Computed values

Crystal & Symmetry & Case & Method & Remark & Result \\
\hline
reaction Mo((CH3)3CN)2(N(CH3)2)2* → Mo((CH3)3CN)2(N(CH3)2)* + N(CH3)2* on Si-terminated tetragonal MoSi2(112) precovered with 4.8 CH3 per nm² & - & slab area 1.65 × 10⁻¹⁴ cm² per cell & optB88-vdW//rev-vdW-DF2 & the same calculation in rev-vdW-DF2 missed its lab check on clean surfaces' barriers; the surface itself rearranges; the layer rearranges into a higher form than its reference, and a lower one may exist & activation barrier from the adsorbed reactant 1.81 eV; energy of the transition state relative to the gas-phase reactant 0.95 eV \\
Co & Fm-3m & step along [010] on the (100) surface, unreconstructed, one layer high, from the vicinal (401) surface with terraces 6.9 Å wide & RPBE on rescaled PBEsol geometries & the same calculation in r2SCAN+rVV10 missed its lab check & step formation energy per period 367 meV; step formation energy per length 103.4 meV/Å \\
gas-phase ligand exchange NbH3Cp2 + AlCl3 → NbH3CpCl + AlCpCl2 & - & - & ωB97M-V//ωB97X-D3(BJ) & not checked against measurements & transition-state enthalpy at 298 K (relative to the separated reactants, singlet path, step 1 of 2) 74.7 kJ/mol \\
bare (010) facet of the β polymorph of Ga$_{2}$O$_{3}$ & - & ordered monolayer of the thiol C18H38S (R-SH → RS* + H*, R = octadecyl, H* on a surface anion), 2-molecule cell, 2.91 molecules/nm² & r2SCAN+rVV10 on rev-vdW-DF2 geometries & this kind of calculation missed its lab check; such changes were mostly too negative & change in work function on coating (the step in the vacuum level, with no band bending) -1.03 eV \\
amorphous In-Ga oxide (In:Ga = 1:2) & - & In atom (with a share of the trapped electrons; neighbours O at 2.09, 2.12, 2.14 and 2.60 Å; nearest metal Ga at 2.54 Å; 3.17 Å from the defect) at interstitial H (charge -1; as a hydroxyl; nearest metals Ga at 2.5 Å, In at 2.7 Å, Ga at 3.1 Å, In at 3.2 Å and Ga at 3.2 Å) & LAK ΔSCF on r2SCAN geometries & not checked against measurements; a learned potential made the glass; the structure isn't a minimum in HSE06; metals trap two of the electrons, and in HSE06 such forms are almost never as stable as charge +1; includes a lasting rearrangement of the glass; without the cell's charged background, about 0.2 eV higher per unit of positive charge & core-level In 3d binding-energy shift (relative to its element's mean in the defect-free film) -0.40 eV \\
amorphous Ga-Zn oxide (Ga:Zn = 1:2) & - & Zn atom (bonded to 4 O; 3.36 Å from the defect) at an O vacancy (charge 0; the missing O was bonded to 1 Ga and 2 Zn; nearest metals Zn at 1.6 Å, Zn at 1.6 Å, Ga at 1.6 Å, Zn at 3.3 Å and Zn at 3.4 Å) & DFT (r2SCAN) & not checked against measurements; a learned potential made the glass; with the core hole its sign may differ & initial-state Zn 1s binding-energy shift (relative to its element's mean in the defect-free film) -0.52 eV; initial-state Zn 1s binding-energy shift (relative to the same atom without the defect) -0.37 eV \\
isolated Au adatom on graphene under 1.5% biaxial tensile strain & - & - & r2SCAN+rVV10 & - & distance to the nearest C atom (at its lowest site) 2.33 Å; height above the clean surface's outermost atom (at its lowest site) 2.44 Å; Bader charge (at its lowest site) -0.07 e; magnitude of its Hirshfeld spin moment (at its lowest site) 0.77 μB \\
aqueous cleavage of the Si-Ge bond of Si(OH)-Ge at a corner of a ten-atom cage cut from silicon and capped with H, as on a (111) face, with Si elsewhere (a cluster model of SiGe) by HF2⁻ & - & plus 3 explicit H2O, etchant conc. 1 M, proceeding associatively & r2SCAN-D4/SMD//B3LYP-D4 & this method missed its lab check & Gibbs energy of the reactant complex relative to the separated reactants (25 °C) 11.2 kJ/mol; Gibbs energy of the first transition state relative to the separated reactants (Si-F forms, 25 °C) 43.1 kJ/mol; Gibbs energy of the first intermediate relative to the separated reactants (adduct, 25 °C) 29.4 kJ/mol; Gibbs energy of the second intermediate relative to the separated reactants (with the bond broken and a new group on the center, 25 °C) 36.0 kJ/mol; Gibbs energy of the third transition state relative to the separated reactants (H transfer, 25 °C) 35.6 kJ/mol; Gibbs energy of the product complex relative to the separated reactants (25 °C) -34.4 kJ/mol \\
ligand-exchange equilibrium [Hf(OH)$_{4}$(H$_{2}$O)$_{2}$] + C$_{4}$H$_{7}$NO$_{4}$ ⇌ [Hf(C$_{4}$H$_{6}$NO$_{4}$)(OH)$_{3}$(H$_{2}$O)$_{2}$] + H$_{2}$O in water & - & ligand, in any protonation state: L-aspartate & r2SCAN-D4/SMD//B3LYP-D4 with 12 explicit outer waters & not checked against measurements, and ωB97M-V/SMD's mean absolute error on binding constants is 2.5 log units & log10 of the equilibrium constant at 25 °C 8.0 \\
(0001) surface of β-Si$_{3}$N$_{4}$ terminated by NH$_{2}$ (6.0 nm⁻²) and NH (6.0 nm⁻²) & - & etch step (*N)2(*NH)Si(SH) + HF(g) + H2O(g) → (*N)2SiF(SH) + *NH2 + H2O(g) (HF breaking the Si-N back bond (to *NH), with H2O as the proton's relay), simulation box with 1.50 nm² in-plane area & HSE06-D3(BJ)//r2SCAN+rVV10 & not checked against measurements; the path runs on past a lower adduct & reaction energy (from the separated reactants to the separated products) 1.43 eV; reaction energy (from the separated reactants to the adsorbed products, before desorption) 0.88 eV; desorption energy of the gaseous product 0.55 eV \\
Ni(CH2CHCH2)Cp adsorbed on Al/Ni-terminated NiAl(110) precovered with 4.3 C2H5 per nm² & - & slab area 0.94 × 10⁻¹⁴ cm² per cell & r2SCAN+rVV10//rev-vdW-DF2 & the same calculation in rev-vdW-DF2 missed its lab check on clean surfaces & formation energy (against Ni(CH2CHCH2)Cp(g)) -0.66 eV; change in adsorption energy from the clean surface (positive if weaker) 0.01 eV \\
zinc-blende GaAs & F-43m & vanadium (V, which isn't a vacancy) on Ga's site, charge -1, spin 3/2, about C3v symmetry, nucleus: As with 4 Ga at 2.44 to 2.45 Å, 6.31 Å from the atom with the most spin, mean of 3 alike & hybrid DFT (HSE06) & the isotropic part lacks core polarization; in a test radical the isotropic part was over 25% off the all-electron value & principal ⁷⁵As hyperfine value (smallest in size) 13.2 MHz; principal ⁷⁵As hyperfine value (middle in size) 13.3 MHz; principal ⁷⁵As hyperfine value (largest in size) 16.0 MHz \\
rhombohedral LaAlO$_{3}$ & R$\bar{3}$c & hydrogen interstitial adjacent to a missing aluminum atom ($\mathrm{H_{i}}$–$\mathrm{V_{Al}}$), charge -2, atom: O with 1 Al at 1.81 Å and 4 La at 2.39 to 2.77 Å, 2.0 Å from the defect & HSE06 ΔSCF on r2SCAN geometries & such values missed their lab check & core-level O 1s binding-energy shift (relative to the perfect crystal) -1.12 eV \\
Ca-doped AlN in the planar-constrained layered hexagonal phase (12.5% cation substitution, compensating vacancies at 4.17% of N sites) & - & zero pressure, one Al$_{42}$Ca$_{6}$N$_{46}$ SQS & HSE06 on r2SCAN+rVV10 geometries & not checked against measurements & highest filled level relative to the wurtzite phase's (aligned at the anions) 0.66 eV; lowest empty level relative to the wurtzite phase's (aligned at the anions) 0.26 eV \\
(100) surface of LiF & - & ligand transfer F* + AlCl2(CH3) → Cl* + AlFCl(CH3), which hands Cl to a top Li atom (originally bonded to 5 F), periodic surface cell, 1.18 nm² in area & rev-vdW-DF2//r2SCAN+rVV10 & r2SCAN+rVV10 missed its lab check on barriers; a higher saddle may lie on the way; a lower path may exist & activation barrier (from the adsorbed state) 0.95 eV; transition-state energy (relative to the separated reactants) -0.45 eV; reverse barrier (from the adsorbed products) 0.82 eV; overall barrier (largest rise from any state to a later one, desorption included) 1.51 eV \\
Q³ α-cristobalite SiO$_{2}$(101) surface (4.9 SiOH nm⁻²) & - & band of the O-H stretch of weakly hydrogen-bonded OH bonded to Si (the higher in wavenumber of 2 such; 2 modes per cell) at the reacting site before the step O-H* + RuCp2 → O-Ru(C5H5)* + CpH, computational cell 1.6 nm² in area & DFT-PBEsol & such values missed their lab check in r2SCAN+rVV10 & harmonic wavenumber (intensity-weighted mean) 3588 cm-1 \\